First-principles data

formula & symmetry & system & theory & remark & result \\
\hline
loss of bromine from Al(N(CH₃)₂)3Br* to form Al(N(CH₃)₂)3* and Br* on aluminum-terminated Al₃Ti(110) & - & - & optB88-vdW//rev-vdW-DF2 & this method puts whole depositions too far uphill & reaction energy relative to isolated adsorbed species, without coadsorbate interactions -0.20 eV \\
Pca2_1 HfO₂ (011) slab in vacuum (8 cation layers) & - & polar axis along c, 3 H₂O adsorbed on each surface per 37 Å² cell & r2SCAN+rVV10 & not checked against measurements & avg. OH–cation bond length (CN 3, positive polar face) 2.25 angstrom; average Bader charge q_B of OH bridging 3 cations on the positively polarised face -0.68 e; average cation–H₂O bond length for 1-fold coordinated H₂O on the positive polar surface 2.25 angstrom; average QTAIM charge of H₂O with 1 cation neighbor at the surface with positive polarization charge 0.00 e \\
bare Cu(111) & - & ordered monolayer of the thiol C11H22S (R-SH → RS* + ½ H2, R = undec-10-enyl), 3.64 molecules per nm², 1 per cell & rev-vdW-DF2 & without the metal adatoms that real thiolates bind & number of tail bonds in the gauche conformation 0 per cell; ⟨N_bonds⟩ (molecule–surface) 2 per molecule; average S–Cu bond length (molecule–surface) 2.28 angstrom \\
alpha-quartz SiO₂ & - & Feᵢ, charge +1, spin 3/2, about C2 symmetry, nucleus: Si with 4 O at 1.59 to 1.64 Å, 2.73 Å from the atom with the most spin & r2SCAN on HSE06 geometries & - & Voronoi spin population of the atom -0.001 electrons \\
gaseous B(SiMe3)Cl2 & - & name: dichloro(trimethylsilyl)borane & r2SCAN-D4//ωB97X-D3(BJ) & not checked against measurements & vertical ionization potential 9.24 eV; adiabatic ionization potential 8.48 eV; electron affinity (vertical) 0.33 eV; EA (adiabatic) 0.75 eV; VDE (anion) 1.25 eV \\
zinc-blende AlAs & F-43m & Pd on Al's site, with the pure elements as reservoirs & rev-vdW-DF2 with HSE06 band edges & not checked against measurements & defect formation energy with E_F halfway between the VBM and CBM 2.54 eV; thermodynamically stable charge state at E_F = E_VBM + E_g/2 0.00 e \\
gas-phase reaction GeMe3(NC4H8) → GeMe3 + NC4H8 & - & NC4H8: pyrrolidino & ωB97M(2)//PBE0-D3(BJ) & not checked against measurements & BDE_298 322.4 kJ mol⁻¹ \\
a-Si₃N₄ with 4.3 NH₂/nm² and 4.3 NH/nm² & - & etch step (*N)3Si(NH2) + HF(g) → (*N)3SiF + NH3(g) (HF replacing NH2), at the silicon atom originally bound to nitrogen at 1.72, 1.75, 1.77 and 1.77 Å, with the 1.72 Å bond being cleaved, 1.16 nm² slab model & r2SCAN+rVV10 & one patch of a glass that a learned potential made; one site of one small amorphous model; the surface is metastable, as it has a lower form & energy of the highest occupied state of the initial slab, referenced to vacuum -4.52 eV; position of the slab's lowest empty level prior to reaction, with the vacuum level set to zero -0.78 eV \\
4H-SiC & P6₃mc, #186 & V(Si)-Fᵢ complex, 4H polytype, charge 0, spin 3/2, on the hexagonal site of Si, about Cs symmetry, nucleus: C with 4 Si at 1.88 to 1.89 Å, 2.87 Å from the atom with the most spin, mean of 2 alike & r2SCAN on HSE06 geometries & a state with opposed spins is lower; not HSE06's ground state; in a test radical the isotropic part was over 25% off the all-electron value & ¹³C Fermi contact term a 6.19 MHz; dipolar part of the ¹³C hyperfine interaction, (A∥ − A_iso)/2 1.44 MHz \\
the bcc W(110) / one sheet of 2H-TaS2 / bcc W(110) junction & - & listed from the bottom up, matched at 11:8:11 surface cells, strained by up to 2%, each crystal's close-packed rows turned from the last one's by 11° then 11°, taking the sheet's zigzag rows & rev-vdW-DF2 & the same calculation in r2SCAN missed its lab check; an idealized interface & work of adhesion (between the 2H-TaS2 and the upper W) 1.82 J/m² \\
amorphous oxide with a metal composition of In:Ga:Zn = 3:1:1 & - & O atom (neighbours In at 2.01 Å (which has 5 O), In at 2.07 Å (5 O), In at 2.08 Å (6 O); 2.83 Å from the defect) at an O vacancy (charge 0; the missing O was bonded to 3 In; nearest metals In at 1.7 Å, In at 1.8 Å, In at 2.2 Å, In at 3.2 Å and Ga at 3.6 Å) & LAK ΔSCF on r2SCAN geometries & not checked against measurements; a learned potential made the glass & core-electron binding energy shift ΔCEBE of O 1s from the O mean in the defect-free film -0.44 eV \\
N/Ti-terminated TiN(100) with adsorbed Ti(CH₂)Cl₃ & - & - & RPBE//rev-vdW-DF2 & the same calculation in rev-vdW-DF2 missed its lab check & formation energy ΔE_f with respect to solid titanium and gaseous CH₄, HCl and H₂ -3.77 eV \\
reaction Al(C2H5)2(acac)* → Al(C2H5)(acac)* + C2H5* on Al/Ir-terminated IrAl(110) & - & acac: acetylacetonate & harmonic transition-state theory on RPBE//rev-vdW-DF2 & - & log10 of the reverse rate coefficient in s⁻¹ per surface site at 300 °C, for unit coverages of the reacting species 0.7; common logarithm of the reaction probability per molecule striking the surface from the gas at 300 °C -17.9 \\
H interstitial in low-density amorphous InGaZnO₄ (5.24 g/cm³) & - & - & HISS & a learned potential made the glass; not checked against measurements & sample-to-sample standard deviation of the transition level ε(+1/-1) between the lowest-energy sites of the respective charge states, with only the hydride counted at q = -1 0.16 eV \\
monoclinic HfO₂ of space group P21/c doped with La (6.25% of cation sites) and Al (6.25% of cation sites), compensated by vacancies on 3.12% of O sites & - & zero external stress, random alloy modelled by one Hf₂₈La₂Al₂O₆₂ SQS & r2SCAN+rVV10 & not checked against measurements; the polar phase is strongly distorted & energy difference from the polar Pca2_1 phase, E − E(Pca2_1) -19.0 meV per formula unit \\
a-TiO₂ & - & reaction Ti-O + NH3 → Ti-NH2 + H-O of one molecule with one Ti-O bond, one scissile bond of 1.78 Å selected for a low-lying transition state, with 5 O around the target Ti and 2 Ti around the leaving O, whose other bond is at 131° to it & transition-state theory on r2SCAN+rVV10 & not checked against measurements; a learned potential made the glass; other bonds change too; may be several orders of magnitude too high; the search is unsure in glasses with a metal; the attacked bond doesn't fully break; no tunnelling or back reaction & log10 of the first-order rate constant in s⁻¹ at 25 °C for a molecule adjacent to the bond -3.4; log10 of the number of reactions per bond per second at 25 °C when equilibrated with the gas at 1 bar -3.6 \\
SiI₃N(CH₃)₂* → SiI₂N(CH₃)₂* + I* on the Si-terminated (10-11) surface of hexagonal MoSi₂ & - & - & harmonic transition-state theory on optB88-vdW//rev-vdW-DF2 & the same calculation in rev-vdW-DF2 missed its lab check on barriers; the surface itself rearranges & log₁₀ of the forward rate constant k_f (s⁻¹) at 200 °C 10.2; log₁₀ of the forward rate constant k_f (s⁻¹) at 300 °C 10.7; log₁₀ of the forward rate constant k_f (s⁻¹) at 400 °C 11.0; log10 of the reverse rate coefficient in s⁻¹ per surface site at 300 °C, for unit coverages of the reacting species -0.6; common logarithm of the reaction probability per molecule striking the surface from the gas at 300 °C -0.1 \\
ionizing collision of an electron with a free S(O)H₂ molecule producing S(O)H + H⁺ + 2e & - & - & r2SCAN-D4//ωB97X-D3(BJ) & not checked against measurements & thermochemical threshold at 0 K 15.90 eV \\
RuH₂(PF₃)₄ adsorbed on Ru(0001) already carrying 5.7 CO adsorbates per square nanometre & - & lateral cell area: 1.59 nm² & RPBE//rev-vdW-DF2 & the same calculation in rev-vdW-DF2 missed its lab check on clean surfaces; it may split as it lands & ΔE_ads (negative for stable adsorption) 1.91 eV \\
AlCl₃ adsorbed on silicon (100)-(2×1) terminated with one F per dimer atom & - & intact molecule, surface coverage 0.85 nm^-2 & r2SCAN+rVV10 & not checked against measurements; at best metastable, as a reacted form is lower in r2SCAN+rVV10 & adsorption energy referenced to half a gas-phase Al₂Cl₆ molecule -0.33 eV \\
one Bi atom on free-standing monolayer h-BN with a four-atom hole (one B and its three neighbours) & - & - & r2SCAN+rVV10 & this method missed its lab check & binding energy at the global-minimum site with respect to the free atom, positive if bound 1.18 eV; E_TS − E_free atom for penetration through the sheet 1.99 eV; ΔE at the most stable site vs. bulk Bi 1.36 eV; energy relative to bulk Bi at the transition state for passing through 4.54 eV; lowest-energy-site energy with respect to an adatom on the pristine monolayer -1.01 eV; transition-state energy for passing through the sheet, relative to an adatom on the pristine sheet 2.17 eV \\
EtCOOH adsorbed on Ir(111), with a quarter layer of O in fcc hollows (2×2) & - & intact molecule, surface coverage 0.98 nm^-2 & vdW-DF2 & at best metastable, as a reacted form is lower in r2SCAN+rVV10 & shortest adsorbate–surface O–Ir distance 2.26 angstrom \\
wurtzite AlN & P6₃mc, #186 & B(Al)-O(N) complex, lowest-energy configuration for each charge state & DFT-HSE06 & not checked against measurements & lowest principal elastic dipole moment at charge -1 and E_F = E_v (positive sign: defect expands the lattice) -11.3 eV; intermediate principal component of the defect elastic dipole in charge state -1, Fermi energy at the valence-band maximum, positive for a defect that expands the host -7.9 eV; largest principal value of the elastic dipole tensor in charge state -1 with the Fermi level at the VBM (positive for lattice expansion) 8.4 eV \\
gas-phase reaction HfCpCl3 + cyclo[CH2SiH2CH2SiH2] → Hf(CH2SiH2CH2SiH2Cl)CpCl2 & - & second reactant: a molecular model of a carbosilane ring of two Si; surface modeled: a low-k organosilicate & ωB97M-V//ωB97X-D3(BJ) & not checked against measurements & H(products) − H(reactants) at 298 K -13.2 kJ mol⁻¹; ΔG of reaction at 100 °C and 1 bar 53.2 kJ mol⁻¹; ΔG of reaction at 200 °C and 1 bar 72.4 kJ mol⁻¹; ΔG of reaction at 300 °C and 1 bar 91.5 kJ mol⁻¹; ΔG of reaction at 400 °C and 1 bar 110.7 kJ mol⁻¹ \\